carbon (space group No. 227), (Mg_C + Ge_C) complex, net magnetization 1 μB (q = -1), 0 μB (q = -2)
functional: HISS
remark: it has rearranged away from the named sites; the pair isn't bound at some charges; such barriers missed their lab check, and real ones can be far lower
classical barrier for electron capture at charge state -1 (configuration-coordinate diagram): 0.01 eV
Marcus barrier for conduction-band electron capture by the -1 charge state: 0.03 eV

hydroxylated wurtzite ZnO(0001), with 5.6 bridging OH per nm², reaction O-InEt2* + H2O → O-InEt(OH)* + C2H6 (co-reactant's ligand exchange; following O-H* + InEt3 → O-InEt2* + C2H6; the grafted In is bonded to one O and one OH of the surface), 1.08 nm² cell
functional: ωB97M-V//r2SCAN+rVV10
remark: not checked against measurements; the polar slab has an unscreened field
energy of adsorption before reaction, with negative values for bound states: -1.31 eV
energy of reaction between isolated reactants and isolated products: -0.92 eV
reaction energy from separated reactants to separated products, best site found: -1.06 eV
E(adsorbed products) − E(separated reactants), before desorption: -1.32 eV
E_des (product): 0.39 eV

gas-phase protonolysis TS for RuHF₄ + H₂ → RuH₂F₃ + HF, reaction path with 2S+1 = 2
functional: ωB97X-D3(BJ)
remark: spin-contaminated
length of the developing hydrogen–fluorine bond: 1.35 Å
H–F Mayer bond order (forming bond): 0.23

N adatom on acetylacetonate-covered Ir(111) (3.1 ligands nm⁻²), 1.61 nm² cell, acac: acetylacetonate
functional: rev-vdW-DF2
remark: the layer rearranges into a lower form than its reference; the search may have missed a lower arrangement of the layer
sum of net atomic Bader charges over the adsorbate: -0.76 e
work-function difference between the surface with and without the adsorbate: 0.02 eV
highest harmonic wavenumber of the adsorbate: 553 cm⁻¹

an O vacancy with added NH near the interface of amorphous HfO2 on amorphous SiO2, 0.3 Å into the amorphous HfO2 from interface 1
functional: TASK
remark: one site in one model; shallow levels aren't counted; includes a wider rearrangement of the stack
stable charge state q at EF = EV (amorphous HfO₂): 2 e
stable charge state at the CBM of amorphous HfO₂: -2 e

superlattice of alternating (110) layers of perovskite BaTiO₃ and BaSnO₃, 2 and 2 cation planes in turn, stress-free, space group Pma2, pseudocubic axes a ≤ b
functional: DFT (LDA)
remark: the same calculation in r2SCAN+rVV10 missed its lab check; the cell is polar, so this may be a frozen ferroelectric's response
soft-mode frequency ωs in the a direction: 82 cm⁻¹
wavenumber of the soft transverse optical phonon polarised along b: 82 cm⁻¹
frequency of the c-polarised soft phonon: 138 cm⁻¹
soft-mode dielectric strength normalised to the sum over all polar phonons (E ∥ a): 0.11
Δε_soft/ε_ion along b: 0.11
c-axis soft-mode contribution normalized to the c-axis ionic dielectric constant: 0.22

clean (110) surface of tungsten, F atom (bonded to 3 W of the surface; one of 2 alike) of reacted ClF3 (split into Cl (on W) and 3 × F (on W)), adsorption density 0.88 nm⁻²
functional: r2SCAN ΔSCF on r2SCAN+rVV10 geometries
remark: not checked against measurements; other products may be lower
ΔEB(F 1s) + Φ(adsorbate-free surface), relative to the average over 3 F bonded to Cl in gaseous ClF₃: -3.45 eV
initial-state part of the F 1s shift (relative to F bonded to Cl in gaseous ClF3, a mean over 3 such atoms, after adding the adsorbate-free surface's work function): -0.18 eV
final-state (screening) part of the F 1s shift (relative to F bonded to Cl in gaseous ClF3, a mean over 3 such atoms, after adding the adsorbate-free surface's work function): -3.27 eV

H-precovered InN(0001), reaction AlCH3(g) + H* → AlH(CH3)* (insertion in a surface bond) at a surface In atom, three-quarters of the surface atoms H-terminated, A = 1.30 nm² per cell
functional: transition-state theory on RPBE//r2SCAN+rVV10
remark: not checked against measurements; a carrier lies partly on the slab's underside
log10 k (s⁻¹) for barrier crossing from the adsorbed state, 400 °C: 10.6
log10 k (s⁻¹) for barrier crossing from the adsorbed state, 550 °C: 11.2
log10 k (s⁻¹) for barrier crossing from the adsorbed state, 700 °C: 11.6

pre-reaction complex of the gas-phase protolysis RuCl₂(CO)₃ + N₂H₄ → Ru(NH₂NH)Cl(CO)₃ + HCl, singlet state
functional: ωB97X-D3(BJ)
Ru–Cl distance (bond broken in the reaction): 2.39 Å
MBO(Ru–Cl) for the bond broken during the reaction: 0.82
H–N distance (bond broken in the reaction): 1.02 Å
MBO(H–N) for the bond broken during the reaction: 0.97
d(Ru–N) for the bond formed by the reaction: 2.15 Å
Ru–N Mayer BO (bond made in the reaction): 0.51

amorphous InGaZnO_x (In/Ga/Zn molar ratio 1/3/2), Zn atom (bonded to 5 O; to 4 O without the defect; 3.75 Å from the defect) at interstitial H (charge -1; as H on metal; nearest metals Ga at 1.8 Å, Zn at 1.8 Å, Zn at 2.8 Å, In at 2.9 Å and Ga at 3.1 Å)
functional: LAK on r2SCAN geometries
remark: such values missed their lab check; a learned potential made the glass; usually not the lowest form at this charge
QCC C_Q for Zn-67: 23.3 MHz

hydroxylated monoclinic HfO2(-111), with 2.3 terminal OH, 2.3 bridging OH and 2.3 H2O per nm², reaction O-H* + SiCl4 → O-SiCl3* + HCl (first ligand exchange), 1.31 nm² cell
functional: HSE06-D3(BJ)//r2SCAN+rVV10
calculated pre-reaction bandgap of the thin slab with surface states included: 5.84 eV
highest occupied level of the slab relative to the vacuum level before the reaction: -7.30 eV
vacuum-aligned lowest empty level of the slab before the surface reaction: -1.46 eV

one Ar atom on free-standing pristine monolayer 1H-WSe2, in its physisorption well
functional: HSE06-D3(BJ) on r2SCAN+rVV10 geometries
calculated Γ-point energy gap Eg in a supercell with 81 sheet atoms: 2.03 eV

solid Pb(C12H20P)2 (C12H20P has SMILES CC(C)(C)c1ccc(C(C)(C)C)[p-]1), molecular solid, space group P21/c, 8 f.u. per primitive cell, ordered approximation to the disordered crystal
functional: r2SCAN-D4//rev-vdW-DF2
remark: the same calculation in rev-vdW-DF2 missed its lab check on differences between like compounds
E_sub (no ZPE or thermal corrections): 122.5 kJ/mol
molar enthalpy of sublimation at T = 298 K, taken as the electronic sublimation energy minus 2RT: 117.5 kJ/mol
D4 vdW part of the vibrationless sublimation energy: 92.8 kJ/mol

Ta at the Σ3 (112)[1-10] symmetric tilt grain boundary in fcc Rh, 1.41 solute atoms per nm²
functional: DFT (r2SCAN)
remark: this method missed its lab check; the solute's site lies off the boundary plane
segregation energy at the most stable site, relative to the most stable site in bulk Rh (negative = bound): 0.10 eV

an α-In2Se3-type monolayer of AlGaSeTe2 (Te-Al-Se-Ga-Te from the bottom), the polar form is the one with its fourfold metal below, in a form with sixfold metals and the middle anion centred (AbCaB), on the polar form's lattice
functional: DFT (r2SCAN)
remark: not checked against measurements; the gap closes away from the polar form, so it's sensitive to the k-mesh; the polar form is unstable
total energy referenced to the polar state: 592.91 meV per 5-atom cell

Nb self-diffusion along the Σ3 (112)[1-10] symmetric tilt grain boundary in bcc Nb
functional: DFT (PBEsol)
remark: the same calculation in r2SCAN missed its lab check
V_Nb formation energy: 2.55 eV
SIA formation energy of Nb: 3.29 eV